Within PET-OMAD-S (machine-learned potential), rhombohedral CdZn4SSe4 (R3m, no. 160) (+0.75% axial strain in the [0001] direction) is found to have a volume of 23 Å³/atom.